CaIrLaSr₂ (#123), Au-for-Ir substitution, 1 in 6
functional: DFT (PBEsol)
mean density of states in a window of roughly ±0.4 eV centred on EF: 0.830 states/eV per atom

AsP₅Sr₈ (#82), neutral Sr monovacancy (site 2 of 2), 28-atom cell, from the pure elements
functional: DFT (r2SCAN)
E_f: 4.3 eV

3R-lithium titanium disulfide
functional: DFT (r2SCAN)
mean density of states in a window of roughly ±0.4 eV centred on EF: 0.545 states/eV per atom

Au₄Cu₃Ni (#47), neutral Cu monovacancy (next to 8 Au, 2 Cu and 2 Ni), 32-atom cell
functional: vdW-DF3-opt2
mean density of states in a window of roughly ±0.4 eV centred on EF: 0.523 states/eV per atom

NaSrTa2O6 (Cmmm), neutral H interstitial, 30-atom cell, from the pure elements
functional: DFT (PBEsol)
E_f: 2.3 eV

AsS₄Y (#2), sheet, 1 layer
functional: HLE17
theoretical minimum direct energy gap: 2.162 eV

BiCrS₃ (#2), Pb-for-Bi substitution, 1 in 6
functional: DFT (r2SCAN)
remark: doubtful: the moment doesn't fit the electron count, so bands are partly filled on this k-mesh
total spin magnetic moment of the cell: 17.32 μB
maximum site-projected spin moment: 2.945 μB

(1 1 0) Ag₃RhZn₄ surface (#123), 10.8 Å film
functional: DFT (PBEsol)
remark: doubtful
mean density of states in a window of roughly ±0.2 eV centred on EF: 0.338 states/eV per atom